CoPd (R-3m), (11-20) surface, 5.3 Å film; GGA-PBEsol; γ_surf: 2.08 J/m2
MoW2(010) surface (Fmmm), slab thickness = 6.7 Å; PET-OMat-S (machine-learned potential); γ_surf: 3.09 J/m2
HgGeSe2(100) surface (Pmn2_1), slab thickness = 5.9 Å; PW91 (remark: doubtful: it includes the strain energy of another functional's geometry); γ_surf: 0.30 J/m2
titanium (Ti) (Fm-3m), (001) face, slab thickness = 10.1 Å; r²SCAN; γ_surf: 1.75 J/m2 [experiment: Ti (P63/mmc): mean surface energy 1.7 J/m²]